Simulation summary

IrRh3, (111) film, about 11 Å thick, with Co for the outermost Ir
functional: LDA
net magnetization: 0.22 μB/atom

trigonal AgMnSe₂ (space group P3̄m1, no. 164), (112̄0) surface, film thickness 5.6 Å
functional: r²SCAN
net magnetization: 1.00 μB/atom

orthorhombic CaRu₂Ga₃ (space group Cmcm, no. 63), Co_Ru center, 1 out of 8
functional: PBEsol
density of states within about 0.4 eV of the Fermi energy: 0.593 states/eV per atom

tetragonal Hf₂PdCu₂ (space group P4/mbm, no. 127), (100) surface, film thickness 3.4 Å
functional: PBEsol
work function: 4.08 eV

trigonal Sn₅S₉Se (space group P3m1, no. 156), Ge_Sn center (site 5 of 5), 1 out of 15
functional: DD-r²SCANH
calculated widest DOS gap near the Fermi level EF: 1.577 eV
calculated highest occupied to lowest unoccupied eigenvalue gap: 1.577 eV

tetragonal Ti₂VMo₅ (space group I4/mmm, no. 139), neutral Mo_V center, 32-atom supercell, referenced to the pure elements
functional: r²SCAN
energy of formation: -0.18 eV

orthorhombic TiRu₃P₂ (space group Pmc2₁, no. 26)
functional: PBEsol
volume: 13.2 Å³ per atom

hexagonal Zr₃In (space group P6₃/mmc, no. 194), neutral Zr_In center (site 1 of 2), 32-atom simulation cell
functional: PBEsol
remark: doubtful: the average over energy may be far from the value at the Fermi level itself, and can even change the other way
density of states within about 0.4 eV of the Fermi energy: 1.001 states/eV per atom

monoclinic Ba₄PtAg₂ (space group C2/m, no. 12)
functional: MACE-MPA-0 (machine-learned potential)
remark: without LO-TO splitting
highest phonon wavenumber at q = 0 (without LO–TO splitting): 104 cm⁻¹

trigonal TaW₂MoP₄ (space group P3m1, no. 156), Sb_P center (next to 3 Mo and 3 W), 1 out of 16
functional: r²SCAN
lattice parameter along the a axis: 3.278 Å
unit-cell edge length c: 12.98 Å
doped-site bond distance d_avg, averaged over the 6 nearest neighbours: 2.631 Å
change in cell volume per atom: 2.306 %

trigonal Sc₂O (space group P3̄m1, no. 164), (112̄0) surface, film thickness 8.0 Å
functional: LDA
density of states within about 0.2 eV of the Fermi energy: 1.068 states/eV per atom

cubic BeZn₃S₄ (space group P4̄3m, no. 215)
functional: OFR2
volume: 18.0 Å³ per atom